First-principles data

ωB97M-V/SMD//B3LYP-D4 run on the aqueous cleavage of the In-N bond of InCl2(H2O)-NHIn(OH)2(H2O) (a cluster model of InN) by H3PO4, 3 further explicit waters, etchant at 1 mol/L, a path on which the metal first binds the new group (remark: this method missed its lab check; the change with temperature is unreliable; the metal has fewer neighbors than in many solids, so may react far more easily than its film; the metal may hold too few waters; ωB97M-V's barriers on metals are below measured ones; forms with a further bridge, which can be much lower, were left out) finished: maximum Gibbs energy rise from the reactants or any minimum to a later transition state at 80 °C = 71.9 kJ/mol, log10 of the pseudo-first-order Eyring rate constant per bond in s⁻¹ at 80 °C and 1 mol/L etchant = 2.2, maximum Gibbs energy rise from the reactants or any minimum to a later transition state at 160 °C = 72.2 kJ/mol, log10 of the pseudo-first-order Eyring rate constant per bond in s⁻¹ at 160 °C and 1 mol/L etchant = 4.3
RPBE run on the bcc Mo(001) / 6.7 N atoms per nm² / bcc Mo(001) junction, listed from the bottom up, close-packed rows parallel (remark: the same calculation in r2SCAN missed its lab check; an idealized interface) finished: separation energy per unit area at the weakest plane = 3.54 J/m²
HSE06 on r2SCAN geometries run on amorphous In-Zn-O with In:Zn = 1:1, O atom (bonded to 4 In; 3.93 Å from the defect) at an O vacancy with one H 4.6 Å away (charge -1; as H on metal; the missing O was bonded to 3 In and 1 Zn; the metals nearest to the vacant site are In at 1.7 Å, In at 2.3 Å, In at 2.5 Å, In at 2.5 Å and Zn at 3.5 Å) (remark: such values missed their lab check; a learned potential made the glass; it may ionize in a larger cell; metals trap two of the electrons, and in HSE06 such forms are almost never as stable as charge +1) finished: C_Q(¹⁷O) = -1.50 MHz
DFT (PBEsol) run on a single Fe adatom at an A step (with a square microfacet) of Au(111) (remark: the same calculation in r2SCAN+rVV10 missed its lab check on barriers; the adatom is metastable, as it's lower once it enters or rearranges the surface) finished: upper-terrace diffusion barrier (hopping) = 0.102 eV, energy barrier for hops parallel to the step, at its lower edge = 0.673 eV, interlayer hopping barrier E_a, upper step edge → lower terrace = 0.576 eV, ΔE_ES for the hopping mechanism, E_TS(descent) − E_TS(terrace) = 0.408 eV, downhill exchange barrier at the step, from the upper edge = 0.040 eV, Ehrlich–Schwöbel barrier via atomic exchange (saddle-point energy at the step minus that on the terrace) = -0.128 eV
r2SCAN+rVV10 run on magnesium- and hafnium-codoped wurtzite GaN, with 16.7% and 16.7% of cation sites occupied, respectively, film orientation (0001), 0% biaxial strain, Ga32Mg8Hf8N48 simulation cell, one quasi-random structure (remark: not checked against measurements) finished: open-circuit LA velocity along c, v_L^D = 6.56 km s⁻¹
HSE06-D3(BJ)//r2SCAN+rVV10 run on 2×1-reconstructed silicon (100) surface with each dimer capped by one OH and one H, every OH at the same end along the row, reaction O-H* + O-Ti(NMe2)3* → (O)2Ti(NMe2)2* + HNMe2 (later ligand exchange; following O-H* + Ti(NMe2)4 → O-Ti(NMe2)3* + HNMe2; the grafted Ti is bonded to one O of the surface), simulation cell of area 1.18 nm² (remark: not checked against measurements; may be largely strain) finished: reaction energy to the separated products = 0.00 eV, energy of reaction to the adsorbed products, without desorption = -0.38 eV, energy required to desorb the gaseous product = 0.38 eV
rev-vdW-DF2 run on clean α-Al2O3(0001) surface, band of the antisymmetric N-C stretch of CH3 bonded to N (the higher in wavenumber of 2 such; one mode per cell) at the reacting site after the step SiMe2(NMe2)2 → SiMe2(NMe2)* + NMe2*, simulation cell of 1.4 nm² (remark: other bonds also changed, which the equation doesn't show; the product may have lower forms) finished: average length of the stretching bonds = 1.447 Å
HSE06 ΔSCF on r2SCAN+rVV10 geometries run on clean anatase-TiO2(101) slab, surface Ti atom (bonded to 5 O, and to O of the adsorbate; 0.8 Å below the adsorbate-free surface's top heavy atom) beside intact adsorbed CoCp(CO)2, coverage 0.86 × 10¹⁴ cm⁻² (remark: its lab check passed, but had no case like this; less sure, as electrons probably drifted into a level that the hole pulls down; less sure for a transition metal in a compound) finished: Ti 2p3/2 binding energy shift relative to the substrate peak = -0.25 eV